PBEsol run on lead tin selenide PbSn5Se6 (space group #12), neutral vacant Sn site (VSn) (site 3 of 3), supercell size: 36 atoms, reference: pure elements finished: formation energy E_f = 0.92 eV
r2SCAN run on PtAu4Ag (space group Cmc21), neutral Ag-on-Au antisite (next to 3 Ag, 7 Au and 2 Pt), 36-atom cell, from the pure elements finished: formation energy E_f = -0.10 eV